DFT (LDA) predicts that TlBaSCl (space group R3m) has an atomic volume of 31.1 Å^3/atom.
DFT (PBEsol) gives Al₂CuMo₅ (space group P4̄m2) a C33 of 394.1 GPa, a C44 of 53.07 GPa, a Hill-averaged Poisson ratio of 0.332, a polycrystalline longitudinal sound velocity of 6.164 km s⁻¹, a transverse acoustic velocity vT in polycrystalline form of 3.093 km s⁻¹ and an elastic-constant Debye temperature TD of 421.6 K.